First-principles data

According to GGA-PBE, gallium on the germanium site (site 4 of 4) in Ge<sub>4</sub>SiC in P3m1 (1 of 16 replaced) has a substitution energy of 0.17 eV.
According to PBE+D3(BJ), a sheet of Bi2Sb2SeTe5 in Cm (2 layers) (remark: doubtful) has an ionization potential (IP) of 4.81 eV.
At the mBJ level, TlIn3S4 in I-42m shows a direction-averaged hole mass m<sub>h</sub> (harmonic mean) of 0.535 m₀.
At the GGA-PBEsol level, a neutral niobium antisite on the copper site in sulvanite NbCu<sub>3</sub>S<sub>4</sub> in P-43m (32-atom simulation cell) shows an avg. 1NN radial relaxation around the defect (+ outward, − inward) of 0.073 Å and a maximum change in position of a host atom of 0.091 Å.
At the GGA-PBE level, the (11-20) facet of NiPdCo in P3m1 (3.9 Å thick film) shows a mean nearest-neighbour distance of 2.404 Å, a film thickness measured between the outermost atomic centers of 2.766 Å and a shortest nearest-neighbor distance of 2.208 Å.
According to LDA, titanium on the yttrium site in Ru<sub>3</sub>YB<sub>2</sub> in P6/mmm (1 of 6 replaced) (remark: doubtful: it includes the strain energy of another functional's geometry) has a substitution energy of 0.90 eV.
At the LDA level, the (10-10) surface of BaTl2 in P63/mmc (18.2 Å film) (remark: doubtful: it includes the strain energy of another functional's geometry) shows a surface energy of 0.98 J m⁻².
According to optB88-vdW, MoW<sub>2</sub>S<sub>3</sub>Se<sub>3</sub> in Cm (remark: doubtful: it includes the strain energy of another functional's geometry) has a formation energy from the elements of -0.78 eV per atom.
According to GGA-PBE, the (11-20) facet of NbSiC<sub>2</sub> in R3m (8.0 Å thick film) has a mean density of states in a window of roughly ±0.2 eV centred on E<sub>F</sub> of 0.295 states/eV per atom.
At the GGA-PBE level, TiNiSi2 in Pmm2 shows a lattice constant a of 3.787 Å, a lattice constant b of 3.833 Å and a cell length c of 3.543 Å.
At the PBE+D3(BJ) level, AlNbTe4 in P2/m shows a mean layer spacing of 6.292 Å.
According to HSE06@PBE, a neutral sulfur monovacancy in Li<sub>3</sub>PS<sub>4</sub> in I-42m (32-atom simulation cell) has a theoretical largest gap near E<sub>F</sub> of 3.232 eV and a theoretical occupied-unoccupied gap of 3.232 eV.